DFT results

hexagonal boron nitride, Al_B–B_N pair, at the measured lattice, charge +3, spin 1/2, about Cs symmetry, nucleus: B with 3 N at 1.42 to 1.51 Å, 2.55 Å from the atom with the most spin, mean of 2 alike by DFT-HSE06 => quadrupole coupling eQVzz/h of ¹¹B 3.66 MHz, field-gradient asymmetry η 0.45, net spin on the atom (in its Voronoi cell) 0.015 electrons, net s spin on the atom (in its PAW sphere) 0.004 electrons, net p spin on the atom (in its PAW sphere) 0.009 electrons